Computed values

crystal; symmetry; system; method; result
Bi2Te3-type In2Te3; -; [0001] axis strained by +2.4%, remaining dimensions unchanged; r²SCAN-L; density of states within about 0.2 eV of the Fermi level 0.288 states/eV per atom
Sc2PdAg; Fm-3m; -; PBEsol; "density of states within about 0.2 eV of the Fermi level 0.801 states/eV per atom; mean Fermi velocity 4.747 10⁵ m/s; shear modulus (Hill average) 35.07 GPa; Young's modulus (Hill average) 94.90 GPa; elastic constant C11 143.4 GPa; elastic constant C12 89.79 GPa"
C1 Ge6 Si1; P3m1; -; HSE06; density of states within about 0.2 eV of the Fermi level 0.058 states/eV per atom
Hf1 In1 Ir2; P4/mmm; -; PBEsol; "density of states within about 0.2 eV of the Fermi level 0.332 states/eV per atom; mean Fermi velocity 5.974 10⁵ m/s; shear modulus (Hill average) 89.62 GPa; Young's modulus (Hill average) 236.8 GPa; elastic constant C11 301.8 GPa; elastic constant C12 166.9 GPa"
Mn3Si; Fm-3m; -; r²SCAN+rVV10; "density of states within about 0.2 eV of the Fermi level 0.451 states/eV per atom; mean Fermi velocity 2.872 10⁵ m/s; spin polarisation near the Fermi level -86.14 %"
Ca1 In2 Sn2; P-3m1; with the lattice vectors of CaIn2Ge2; LDA; density of states within about 0.2 eV of the Fermi level 0.182 states/eV per atom
Ru1 Ta1 V1 W1; P4mm; [110] axis strained uniaxially by -1.5%; rev-vdW-DF2; "density of states within about 0.2 eV of the Fermi level 0.515 states/eV per atom; mean Fermi velocity 3.276 10⁵ m/s; energy relative to the unstrained cell 2.951 meV/atom; uniaxial stress, positive in tension -4.076 GPa"
Pt2 Se4 Te2 Ti1; P-3m1; [11-20] axis strained uniaxially by -1%; v2-sregTM; "density of states within about 0.2 eV of the Fermi level 0.352 states/eV per atom; spin polarisation near the Fermi level 46.10 %; largest spin moment on one atom 0.217 μB"
As2 Fe1; I4/mcm; -; LDA; density of states within about 0.2 eV of the Fermi level 0.609 states/eV per atom
Nb2RuMo2; I4/mmm; -; vdW-DF-cx; density of states within about 0.2 eV of the Fermi level 0.818 states/eV per atom
La1 N1 Ru2 Si2; I4/mmm; -; r²SCAN; "density of states within about 0.2 eV of the Fermi level 0.240 states/eV per atom; Drude plasma energy (mean over directions) 2.696 eV; Drude plasma energy (in the basal plane) 2.682 eV; Drude plasma energy (along c) 2.723 eV; resistivity times mean free path, ρλ (mean over directions) 33.48 10⁻¹⁶ Ω m²; resistivity times mean free path, ρλ (in the basal plane) 30.86 10⁻¹⁶ Ω m²"
Fe4 Nb1 Sc1; F-43m; -; PBEsol+SOC; "density of states within about 0.2 eV of the Fermi level 0.886 states/eV per atom; largest spin moment on one atom 1.826 μB; largest orbital moment on one atom, in size 0.048 μB"
La2 Rh1; R-3m; (0001) biaxial strain, ε = -1.6%; rMGGAC; "density of states within about 0.2 eV of the Fermi level 0.993 states/eV per atom; mean Fermi velocity 3.522 10⁵ m/s"
L12 ZrAl3; Pm-3m; at 6 GPa; r²SCAN; "density of states within about 0.2 eV of the Fermi level 0.415 states/eV per atom; mean Fermi velocity 7.656 10⁵ m/s"
Cu1 N1 Zr2; R-3m; -; LDA; "density of states within about 0.2 eV of the Fermi level 0.388 states/eV per atom; mean Fermi velocity 3.901 10⁵ m/s"
Pb3 Se4; C2/m; with the lattice vectors of Sn3Se4; BEEF-vdW; density of states within about 0.2 eV of the Fermi level 0.468 states/eV per atom